First-principles data

MACE-MPA-0 (machine-learned potential) gives InSc<sub>2</sub>N<sub>3</sub> (space group P-3m1, trigonal) (lattice fixed to that of YSc<sub>2</sub>N<sub>3</sub>) a frequency of the lowest Γ-point optical mode (negative values denote imaginary frequencies) of 80.37 cm-1. PBEsol+D3(BJ) predicts that ordered Cd<sub>0.8</sub>Mg<sub>0.2</sub>Se (space group I-4m2, tetragonal) has a frequency of the lowest Γ-point optical mode (negative values denote imaginary frequencies) of 31.83 cm-1. MACE-MPA-0 (machine-learned potential) gives MgSc2Si2O8 (space group P-3c1) a frequency of the lowest Γ-point optical mode (negative values denote imaginary frequencies) of 48.62 cm-1. PBE predicts that SnZnSe<sub>2</sub> (space group P4/mmm, tetragonal) has a frequency of the lowest Γ-point optical mode (negative values denote imaginary frequencies) of -122.6 cm-1. PBE gives TiVSi<sub>2</sub> (space group Pmmm, orthorhombic) a frequency of the lowest Γ-point optical mode (negative values denote imaginary frequencies) of 75.85 cm-1. PET-OMAD-S (machine-learned potential) gives a 2D form of hafnium ditelluride (HfTe<sub>2</sub>) a frequency of the lowest Γ-point optical mode (negative values denote imaginary frequencies) of 98.74 cm-1. PET-OMAD-S (machine-learned potential) predicts that palladium disulfide (PdS<sub>2</sub>) (space group Pa-3, cubic) (lattice fixed to that of PdSe<sub>2</sub>) has a frequency of the lowest Γ-point optical mode (negative values denote imaginary frequencies) of 70.74 cm-1. GFN1-xTB (tight binding) gives ordered In<sub>0.5</sub>Ga<sub>0.5</sub>N (space group P3m1, trigonal) (+2% (0001) biaxial strain) a frequency of the lowest Γ-point optical mode (negative values denote imaginary frequencies) of 78.69 cm-1. MACE-MPA-0 (machine-learned potential) predicts that TiIrO<sub>4</sub> (space group Cmmm, orthorhombic) (uniaxial strain ∥ [001]: +2%) has a frequency of the lowest Γ-point optical mode (negative values denote imaginary frequencies) of -188.2 cm-1. PBEsol predicts that Sc<sub>2</sub>AlN<sub>3</sub> (space group Immm, orthorhombic) (remark: doubtful) has a frequency of the lowest Γ-point optical mode (negative values denote imaginary frequencies) of 125.0 cm-1. PBEsol gives Zn6S5Se (space group P3m1) a frequency of the lowest Γ-point optical mode (negative values denote imaginary frequencies) of 37.59 cm-1, an average high-frequency dielectric constant of 6.256 and an orientationally averaged refractive index in the long-wavelength limit of 2.501. PBE gives ordered Cd<sub>0.5</sub>Hg<sub>0.5</sub>S<sub>0.75</sub>Te<sub>0.25</sub> (space group P3m1, trigonal) a frequency of the lowest Γ-point optical mode (negative values denote imaginary frequencies) of 20.74 cm-1. PET-OMat-S (machine-learned potential) gives Ru<sub>7</sub>Cu (space group P4/mmm, tetragonal) a frequency of the lowest Γ-point optical mode (negative values denote imaginary frequencies) of -210.6 cm-1. r²SCAN predicts that tetragonal cesium superoxide (space group I4/mmm, tetragonal) has a frequency of the lowest Γ-point optical mode (negative values denote imaginary frequencies) of 135.5 cm-1. MACE-MPA-0 (machine-learned potential) gives orthorhombic lanthanum scandate (uniaxial strain ∥ [100]: +4.5%) a frequency of the lowest Γ-point optical mode (negative values denote imaginary frequencies) of 85.09 cm-1. r²SCAN predicts that Ga<sub>2</sub>AlN<sub>3</sub> (space group Imm2, orthorhombic) (uniaxial [010] strain of +2%, laterally clamped) has a frequency of the lowest Γ-point optical mode (negative values denote imaginary frequencies) of 181.3 cm-1, an average high-frequency dielectric constant of 5.077 and an orientationally averaged refractive index in the long-wavelength limit of 2.253. PBEsol predicts that Hf<sub>3</sub>MoN<sub>4</sub> (space group Cmmm, orthorhombic) has a frequency of the lowest Γ-point optical mode (negative values denote imaginary frequencies) of -32.91 cm-1. PBE gives GeSi7 (space group Pmm2) a frequency of the lowest Γ-point optical mode (negative values denote imaginary frequencies) of 108.3 cm-1. PBEsol predicts that Ti<sub>3</sub>MoSi<sub>4</sub> (space group Pmmm, orthorhombic) (-0.75% (010) biaxial strain) has a frequency of the lowest Γ-point optical mode (negative values denote imaginary frequencies) of 55.39 cm-1. PET-OMAD-S (machine-learned potential) predicts that SnCN<sub>2</sub> (space group Ima2, orthorhombic) has a frequency of the lowest Γ-point optical mode (negative values denote imaginary frequencies) of -741.1 cm-1. PBE+D3(BJ) gives AuBr (space group P42/ncm) (+2% uniaxial strain along [100]) a frequency of the lowest Γ-point optical mode (negative values denote imaginary frequencies) of 21.55 cm-1, an average high-frequency dielectric constant of 6.242 and an orientationally averaged refractive index in the long-wavelength limit of 2.498. SevenNet-0 (machine-learned potential) predicts that TiMo2SnTe8 (space group C2/m) has a frequency of the lowest Γ-point optical mode (negative values denote imaginary frequencies) of -67.28 cm-1. rev-vdW-DF2 gives PdTe2 (space group P-3m1) a frequency of the lowest Γ-point optical mode (negative values denote imaginary frequencies) of 71.08 cm-1. PBEsol predicts that Sn<sub>3</sub>Zn<sub>2</sub>O<sub>5</sub> (space group I4/mmm, tetragonal) has a frequency of the lowest Γ-point optical mode (negative values denote imaginary frequencies) of -367.3 cm-1.